Simulation summary

Compound, Case, Theory, Remark, Result
the reaction CHC(O)CO* → CHCO* + CO* on Ir(100), -, r²SCAN+rVV10//rev-vdW-DF2, not checked against measurements, reaction energy (each species adsorbed separately) -1.48 eV
elementary step Hf(NH₂)F* → Hf(NH₂)* + F* at the Hf/N-terminated (100) surface of HfN, -, RPBE//rev-vdW-DF2, this method puts whole depositions too far uphill, reaction energy (each species adsorbed separately) 0.82 eV
reaction Si2H6* → 2 SiH3* on Ni/Si-terminated NiSi(111) precovered with 6.9 Cl per nm², in-plane cell area 1.16 nm², RPBE//rev-vdW-DF2, not checked against measurements, reaction energy (each species adsorbed separately) -0.13 eV
W(CH₂)(CH₃)₅* → W(CH₃)₅* + CH₂* on W(110), -, RPBE//rev-vdW-DF2, this method puts whole depositions too far uphill, reaction energy (each species adsorbed separately) -1.55 eV
reaction CpH* → (Cp)* + H* on Mo/Si-terminated tetragonal MoSi2(110), -, RPBE//rev-vdW-DF2, not checked against measurements, reaction energy (each species adsorbed separately) 0.49 eV
"Si(CH₃)₂(CHCH₂)* → Si(CH₃)₂* + CH₂CH* on the Al/Cu-terminated η2-CuAl(001) surface, indexed with b < c < a", -, optB88-vdW//rev-vdW-DF2, not checked against measurements, reaction energy (each species adsorbed separately) 0.70 eV
reaction Pt(Cp)* + O* → Pt(cyclo[CCHCHCHCH])* + OH* on Pt(111), -, optB88-vdW//rev-vdW-DF2, "this method puts whole depositions too far uphill; an adsorbate's ring lies on the surface, and has nearly left its metal", reaction energy (each species adsorbed separately) 0.30 eV
bare Al(111), "reaction F* + BF2* → BF3 (ligand's removal by a reducing agent's fragment; following BF3 → BF2* + F*; the grafted B is bonded to one Al of the surface), 1.10 nm² cell", rev-vdW-DF2//r²SCAN+rVV10, not checked against measurements, "reaction energy (to the separated products) -0.11 eV; reaction energy (to the adsorbed products, before desorption) 0.00 eV"
elementary step SiH₂I* → SiH₂* + I* at the Co/Si-terminated (110) surface of CoSi₂, -, r²SCAN+rVV10//rev-vdW-DF2, not checked against measurements, reaction energy (each species adsorbed separately) -0.53 eV
the reaction Al(N(CH3)2)I2* → Al(N(CH3)2)I* + I* on Al-terminated D023-ZrAl3(110), -, r²SCAN+rVV10//rev-vdW-DF2, this method puts whole depositions too far uphill, reaction energy (each species adsorbed separately) -0.25 eV
the reaction SiH2Br2* → SiH2Br* + Br* on Mo(321), -, rev-vdW-DF2, not checked against measurements, reaction energy (each species adsorbed separately) -3.30 eV
"H atom transfer from adsorbed CH₂NH₂ to the Si-terminated Mo₅Si₃(110) surface, leaving CHNH₂*", -, r²SCAN+rVV10//rev-vdW-DF2, not checked against measurements, reaction energy (each species adsorbed separately) -0.17 eV
the reaction HCOOH* → HCOO* + H* on Ru(0001) precovered with 5.9 CO per nm², 1.02 nm² cell, rev-vdW-DF2, not checked against measurements, reaction energy (each species adsorbed separately) -0.90 eV
amorphous Hf2Si2O5N2, "reaction Si-O + HCl → Si-Cl + H-O of one molecule with one Si-O bond, at one 1.62 Å bond picked as typical, with the attacked Si bonded to 4 O, and the leaving O to 1 Si and 2 Hf at angles of 125° and 126° to the bond", r²SCAN+rVV10, this method missed its lab check on reaction energies; a learned potential made the glass; other bonds change too; the search is unsure in glasses with a metal; the molecule falls apart with no barrier; the attacked bond doesn't fully break, "reaction energy (from the free gas and the empty glass, negative if favourable) 2.56 eV"
α-cristobalite SiO2(101) with 4.9 single silanols per nm², "reaction O-Mn(EtCp)* + NH3 → O-Mn(NH2)* + EtCpH (co-reactant's ligand exchange; following O-H* + Mn(EtCp)2 → O-Mn(EtCp)* + EtCpH; the grafted Mn is bonded to one O and one OH of the surface), 1.63 nm² cell", ωB97M-V//r²SCAN+rVV10, not checked against measurements; other bonds change too, "reaction energy (from the separated reactants to the separated products) -0.07 eV; reaction energy (from the separated reactants to the adsorbed products, before desorption) -1.03 eV; desorption energy of the gaseous product 0.96 eV"
"fluorinated alpha-Al₂O₃(0001), 10.2 F/nm²", "ligand transfer F* + TiCl4 → Cl* + TiFCl3, which hands Cl to a top Al atom (originally bonded to 2 O and 2 F; already with 2 Cl in place of as many F), surface area of 1.37 nm² per cell", r²SCAN+rVV10, not checked against measurements; the ligand ends on another atom; the starting surface has a lower form, reaction energy (from the separated reactants to the separated products) -0.01 eV